Computed values

Within r²SCAN+rVV10, P63/mcm Zr5Ge3(10-10) on P2/c YTaO4(001) (remark: this method failed a lab check: work of separation) is found to have a work of separation per unit area of 2.33 J/m2.
Within r²SCAN+rVV10, the P6_3/mmc SrCuAs(0001)/R3m InGaZnO4(11-20) interface is found to have a work of separation per unit area of 1.22 J/m2, a shortest nearest-neighbor distance across the interface of 2.32 Å and a dipole potential step across the interface of -2.48 eV.
Within r²SCAN+rVV10, the R-3m Bi3Se4(0001)/P4/nmm SnO(001) interface (remark: this method failed a lab check: work of separation) is found to have a work of separation per unit area of 0.28 J/m2.
Within r²SCAN+rVV10, Pnma Ca3SiO(110) on P63/mmc MoS2(0001) is found to have a work of separation per unit area of 0.83 J/m2, a shortest nearest-neighbor distance across the interface of 2.34 Å and a dipole potential step across the interface of -1.96 eV.
CrB-structured VB(111) covered by Ba(110) was studied in r²SCAN+rVV10, where its interface separation energy equals 2.09 J/m2, its metal–substrate work of adhesion Wa (not exceeding 2σ_metal) equals 0.80 J/m2, its contact angle equals 0 deg and its interfacial distance equals 2.25 Å.
Within r²SCAN+rVV10, the I-42d CdSiAs2(110)/I-42d AgGaSe2(110) interface is found to have a work of separation per unit interface area of 1.23 J/m2, a distance between the closest film and substrate atoms of 2.34 Å and a potential energy step across the interfacial dipole layer of -0.17 eV.
Within r²SCAN+rVV10, the P2_1/c As2Se3(010)/Fm-3m BaF2(110) interface is found to have a work of separation per unit area of 0.37 J/m2, a shortest nearest-neighbor distance across the interface of 2.83 Å and a dipole potential step across the interface of 0.74 eV.
Within r²SCAN+rVV10, the P-4m2 HgCdTe2(100) [zincblende (110)]/Pnma GeSe(100) interface is found to have a work of separation per unit area of 0.25 J/m2, a shortest nearest-neighbor distance across the interface of 3.22 Å and a dipole potential step across the interface of -0.19 eV.
Within r²SCAN+rVV10, the Fm-3m HfB12(110)/P2_1/c Mg3P2O8(011) interface (remark: this method failed a lab check: work of separation) is found to have a work of separation per unit area of 0.82 J/m2.
Within r²SCAN+rVV10, the P4/mmm NbRu(101)/Fm-3m SrS(100) interface (remark: this method failed a lab check: work of separation) is found to have a work of separation per unit area of 1.12 J/m2.
the P6_3/mmc Hf(0001)/P2_1/m ZrSe3(001) interface was studied in r²SCAN+rVV10 (remark: this method failed a lab check: work of separation), where its work of separation per unit area equals 3.00 J/m2.
the Pm-3m LaAlO3(110)/P3_121 Te(10-10) interface was studied in r²SCAN+rVV10, where its work of separation per unit area equals 0.37 J/m2, its shortest nearest-neighbor distance across the interface equals 2.75 Å and its dipole potential step across the interface equals 0.13 eV.
rock salt-structured HfC(001) covered by Y(0001) was studied in r²SCAN+rVV10, where its interface separation energy equals 2.66 J/m2, its metal–substrate work of adhesion Wa (not exceeding 2σ_metal) equals 2.42 J/m2, its contact angle equals 0 deg and its interfacial distance equals 2.35 Å.
the Ccce AuSn4(110)/P6_3mc CdBr2(0001) [4H polytype] interface was studied in r²SCAN+rVV10 (remark: this method failed a lab check: work of separation), where its work of separation per unit area equals 0.22 J/m2.
Within r²SCAN+rVV10, C40-structured VSi2(11−21) covered by Ag(001) is found to have an interface separation energy of 1.98 J/m2, a metal–substrate work of adhesion Wa (not exceeding 2σ_metal) of 1.98 J/m2, a contact angle of 58 deg and an interfacial distance of 2.07 Å.
Within r²SCAN+rVV10, the P4_2/mnm IrO2(100)/Cmcm La3TaO7(001) interface (remark: this method failed a lab check: work of separation) is found to have a work of separation per unit area of 1.91 J/m2.